Calculated properties

Within DFT-r2SCAN, Ge3HfO8 (space group Cmmm) (remark: without LO-TO splitting) is found to have a top zone-centre optical mode of 852 1/cm.
AlV₃Nb₂ (space group R3̄m, #166) was studied in PET-OMat-S (machine-learned potential) (remark: without LO-TO splitting), where its top zone-centre optical mode equals 442 1/cm.
GaTiSc₂ (space group P4/mmm, #123) was studied in HSEsol (remark: without LO-TO splitting), where its top zone-centre optical mode equals 246 1/cm.
Within DFT-PBEsol, Al₂GaB₂P₅ (space group Imm2, #44) (remark: without LO-TO splitting) is found to have a top zone-centre optical mode of 678 1/cm.
Hf₄C (space group Pm3̄m, #221) was studied in DFT-HSE06 (remark: without LO-TO splitting), where its top zone-centre optical mode equals 507 1/cm.
CuIrTi (space group Cmcm, #63) (on the lattice of ZrIrCu) was studied in DFT-PBEsol (remark: without LO-TO splitting), where its top zone-centre optical mode equals 230 1/cm.
In experiments on unstrained C (diamond, Fd-3m), the highest zone-centre phonon is 1332 cm⁻¹ (single crystal, T2g, Raman). Within rVV10, carbon (C) (space group R3̄m, #166) (+1.2% uniaxial strain along [0001]) (remark: doubtful: the k-mesh, or the interpolation on it, may be too coarse; without LO-TO splitting) is found to have a top zone-centre optical mode of 1551 1/cm.
Within r²SCAN+D3(BJ), Ga₃TeSe₂ (space group Cm, #8) (remark: without LO-TO splitting) is found to have a top zone-centre optical mode of 302 1/cm.